DFT results

r²SCAN+rVV10 predicts that the etch step (*O)2SiCl2 + HCl(g) + H2O(g) → (*O)SiCl3 + *OH + H2O(g) (HCl breaking the Si-O back bond, with H2O as the proton's relay; once the site has reacted with 1 HCl) on α-cristobalite SiO₂(101) surface with a coverage of 4.9 Cl/nm² (supercell cross-section 1.63 nm²) (remark: so low a frequency is only rough) has a lower bound on the imaginary frequency of the transition state of 94 cm-1.
r²SCAN+rVV10 gives the reaction N-Zr(NMe2)3* + NH3 + NH3 → N-Zr(NH2)(NMe2)2* + HNMe2 + NH3 (co-reactant's ligand exchange; following N-H* + Zr(NMe2)4 → N-Zr(NMe2)3* + HNMe2; the grafted Zr is bonded to one NH and one NH2 of the surface) on β-Si₃N₄(0001) terminated with 6.0 NH₂ and 6.0 NH groups per nm² (slab area 1.50 nm² per cell) a lower bound on the imaginary frequency of the transition state of 375 cm-1.
r²SCAN+rVV10 predicts that the etch step (*Ge)Si(OH)3 + H2O(g) → *GeH + Si(OH)4(g) (H2O breaking the last Si-Ge back bond) on Ge(111), with one H on each top Ge atom (1.25 nm² cell) (remark: so low a frequency is only rough) has a lower bound on the imaginary frequency of the transition state of 114 cm-1.
r²SCAN+rVV10 predicts that the reaction B(CH3)3(g) → B(CH3)2* + CH3* (dissociative adsorption) at the two atoms of one dimer (bare Si and bare Si) on otherwise chlorine-terminated Si(001)-2×1 surface (slab area 2.36 nm² per cell) (remark: so low a frequency is only rough) has a lower bound on the imaginary frequency of the transition state of 48 cm-1.
r²SCAN+rVV10 predicts that the reaction Ti(NMe2)4 → Ti(NMe2)3* + NMe2* (dissociative adsorption) on bare ZrO₂(1̄11) in the monoclinic phase (slab area 1.33 nm² per cell) (remark: so low a frequency is only rough) has a lower bound on the imaginary frequency of the transition state of 36 cm-1.
r²SCAN+rVV10 predicts that the reaction PH3(g) + Cl* → PH2* + HCl(g) (exchange with a surface group; the molecule's H atom bonds to the surface group's Cl atom, and the rest of the molecule stays on the surface) at a surface Ga atom on otherwise clean GaP(001)(2×4) terminated by heterodimers (with H bonded to a neighboring P, cell area 2.36 nm²) (remark: so low a frequency is only rough) has a lower bound on the imaginary frequency of the transition state of 50 cm-1.
r²SCAN+rVV10 gives the etch step *Ga + *OH + HF(g) + NH3(g) → *Ga-F + H2O(g) + NH3(g) (HF turning OH into H2O, with NH3 as the proton's relay) on GaAs(110), with one OH on each top Ga and one H on each top As (1.35 nm² cell) (remark: the surface is metastable, as it has a lower form) a lower bound on the imaginary frequency of the transition state of 72 cm-1.
r²SCAN+rVV10 gives the reaction Ge2H6(g) + H* → GeH3* + GeH4(g) (exchange with a surface group; the molecule's Ge atom gives one of its own H atoms to the leaving group, and takes the surface's) at a surface Sn atom next to Ge on H-passivated Ge(001)-(2×1) (periodic surface cell, 2.56 nm²) a lower bound on the imaginary frequency of the transition state of 236 cm-1.